We ran PBEsol on HSE06 geometries on the Cl–Sc complex (Cl$_\text{O}$–Sc$_\text{Zr}$) in monoclinic ZrO$_2$ in P2$_1$/c (charge -1, spin 1/2, on the O site with 3 Zr at a mean 2.09 Å, about C1 symmetry, nucleus: Zr with 7 O at 2.03 to 2.30 Å, 4.0 Å from the atom with the most spin) (remark: not checked against measurements) and found that its C$_Q$(⁹¹Zr) is -27.6 MHz.